r²SCAN+U gives EuAmZrTiO6 [F-43m] an average atomic basin volume of europium from Bader analysis of 17.8 Å³, an average atomic basin volume of americium from Bader analysis of 19.8 Å³, an average atomic basin volume of zirconium from Bader analysis of 9.5 Å³, an average atomic basin volume of titanium from Bader analysis of 6.7 Å³ and an average atomic basin volume of oxygen from Bader analysis of 12.7 Å³.

r2SCAN gives Sr3NiZn3 [C2/m] an average atomic basin volume of strontium from Bader analysis of 23.0 Å³, an average atomic basin volume of nickel from Bader analysis of 23.5 Å³ and an average atomic basin volume of zinc from Bader analysis of 31.6 Å³.

r2SCAN gives ScW2Fe9 [R-3m] an average atomic basin volume of scandium from Bader analysis of 10.6 Å³, an average atomic basin volume of tungsten from Bader analysis of 17.1 Å³ and an average atomic basin volume of iron from Bader analysis of 12.5 Å³.

r2SCAN gives ZnSnAsP [R3m] an average atomic basin volume of zinc from Bader analysis of 15.6 Å³, an average atomic basin volume of tin from Bader analysis of 23.3 Å³, an average atomic basin volume of arsenic from Bader analysis of 29.5 Å³ and an average atomic basin volume of phosphorus from Bader analysis of 27.4 Å³.